Simulation summary

MgCd2Se3 (Cmc21) (+2% biaxial strain in the (001) plane) was studied in DFT (LDA), where its calculated band gap equals 0.89 eV.
cadmium(II) telluride (CdTe) (+1.6% uniaxial deformation along [110]) was studied in bond-order (force field), where its energy relative to the unstrained cell equals 1.163 meV/atom and its uniaxial stress, positive in tension equals 0.682 GPa.
Within DFT-PBEsol, RbCrF6 (R-3) (-3.6% biaxial strain parallel to (0001)) is found to have a largest spin moment on one atom of 0.886 μB, an energy relative to the unstrained cell of 4.098 meV/atom and a mean in-plane stress, positive in tension of -1.375 GPa.
La2IrNi (R3m) was studied in vdW-DF2, where its formation energy equals -0.61 eV per atom.
Within DFT-PBEsol, Cs2Ga2BrCl5 (P1) (-1% biaxial strain parallel to (001)) is found to have a longest distance from Cs to its first shell of neighbours of 3.826 Å and a strain normal to the (001) plane of 0.095 %.
Within PET-OMat-S (machine-learned potential), Nb7Ir (I4/mmm) is found to have a bulk modulus of 196 GPa.
Ta7Mo (Cmmm) (-2.4% biaxial strain in the (010) plane) was studied in DFT-PBEsol, where its density of states within about 0.2 eV of the Fermi level equals 1.153 states/eV per atom, its energy relative to the unstrained cell equals 19.49 meV/atom and its mean in-plane stress, positive in tension equals -7.705 GPa.
Within DFT-PBEsol, ZnPbSn2P3Sb (P1) is found to have a formation energy of 0.05 eV per atom.